Calculated properties

crystal, case, theory, remark, result
substitutional N on the O site in amorphous In-Zn-O (In:Zn = 2:1), site-averaged value, DD-PBE0, "a learned potential made the glass; not checked against measurements, and a related check on crystals missed", (-/+) defect level below the bottom of the conduction band 0.52 eV; (-/+) defect level above the top of the valence band 2.02 eV
interstitial O in amorphous InGaZnO4 of low density (5.24 g/cm³), "at a site where it rests at charge 0 as a peroxide ion, with O bonded to Ga at 1.93 Å, In at 2.28 Å, and O bonded to Zn at 1.96 Å, In at 2.22 Å", DD-PBE0, "a learned potential made the glass; not checked against measurements, and a related check on crystals missed; one site in one model", (2-/0) defect level below the bottom of the conduction band 1.39 eV; (2-/0) defect level above the top of the valence band 2.28 eV
substitutional F on the O site in amorphous In-Ga-O (In:Ga = 1:2), "at an O site with original Ga–O bond lengths of 1.86, 1.87 and 2.06 Å", HSE06 (relaxed in HSE06), a learned potential made the glass; not checked against measurements; one site in one model; includes a lasting rearrangement of the glass, (-/+) defect level below the bottom of the conduction band -0.93 eV
substitutional N on the O site in amorphous In-Zn-O (In:Zn = 1:1), "first shell of the O site before the defect is introduced: Zn at 1.97 Å, In at 2.17, 2.17 and 2.22 Å", DFT (r2SCAN), "a learned potential made the glass; not checked against measurements, and a related check on crystals missed; a single hole may be bound too weakly; one site in one model; in a larger cell the conduction band may take its electrons", (0/+) defect level below the bottom of the conduction band 0.50 eV; (0/+) defect level above the top of the valence band 0.33 eV
F on O's site in amorphous In-Ga-Zn oxide (In:Ga:Zn = 1:1:2), mean over 4 sites with 2 Ga + 1 Zn around the replaced O, hybrid DFT (HSE06), "a learned potential made the glass; not checked against measurements; some of its traps are shallow in r2SCAN, and may ionise in a larger cell", (-/+) defect level below the bottom of the conduction band -0.66 eV
interstitial O in amorphous In2O3, "at a site where it rests at charge 0 as a peroxide ion, with O bonded to In at 2.12 Å, In at 2.20 Å, and O bonded to In at 2.17 Å, In at 2.21 Å", HSE06 (relaxed in HSE06), "a learned potential made the glass; not checked against measurements, and a related check on crystals missed; the RPA puts such levels lower in energy; one site in one model", (2-/0) defect level below the bottom of the conduction band 0.24 eV
H interstitial in amorphous In-Ga-Zn-O (In:Ga:Zn = 3:1:1), site-averaged value, DFT (r2SCAN), "a learned potential made the glass; not checked against measurements; the RPA puts such levels lower in energy; some of its traps are shallow in r2SCAN, and may ionise in a larger cell", "(-/+) defect level below the bottom of the conduction band -1.09 eV; (+1/-1) charge transition level below the conduction band minimum, after any downhill hop in each charge state -1.09 eV"
substitutional F on the O site in amorphous In-Ga-O (In:Ga = 1:5), "O site, first coordination shell in the undefected structure: 2 Ga (1.84, 1.87 Å) + 1 In (2.09 Å)", hybrid DFT (HSE06), a learned potential made the glass; not checked against measurements; one site in one model; includes a lasting rearrangement of the glass, (-/+) defect level below the bottom of the conduction band -0.33 eV
substitutional N on the O site in amorphous In-Ga-O (In:Ga = 1:1), "O site, first coordination shell in the undefected structure: 2 Ga (1.84, 1.84 Å) + 1 In (2.18 Å)", DD-PBE0, "a learned potential made the glass; not checked against measurements, and a related check on crystals missed; a single hole may be bound too weakly; one site in one model", (-/0) defect level below the bottom of the conduction band 0.76 eV; (-/0) defect level above the top of the valence band 2.99 eV
N occupying the oxygen site in amorphous 10:1:1 In-Ga-Zn oxide, "at an O site with original In–O bond lengths of 2.01, 2.12 and 2.14 Å", DFT (r2SCAN), "a learned potential made the glass; not checked against measurements, and a related check on crystals missed; the RPA puts such levels lower in energy; one site in one model", (-/+) defect level below the bottom of the conduction band 0.25 eV
N on O's site in amorphous In-Ga-Zn oxide (In:Ga:Zn = 3:2:1), "at an O site originally bonded to Ga at 1.86 Å, Ga at 1.95 Å, In at 2.15 Å", DFT (r2SCAN), "a learned potential made the glass; not checked against measurements, and a related check on crystals missed; the RPA puts such levels lower in energy; one site in one model", (-/+) defect level below the bottom of the conduction band 0.44 eV
F occupying the oxygen site in amorphous 1:3:6 In-Ga-Zn oxide, "O site originally coordinated by four Zn atoms at 1.93, 1.98, 2.00 and 2.11 Å", HSE06 (relaxed in HSE06), a learned potential made the glass; not checked against measurements; one site in one model, (-/+) defect level below the bottom of the conduction band -0.54 eV